Computed values

Crystal, Space group, Functional, Result
Ti3Pd2In2, R-3m, r2SCAN meta-GGA, magnetic moment 0.58 μB per atom
TiMnSi, Pnma, r2SCAN meta-GGA, states at the Fermi level 0.21 per eV per atom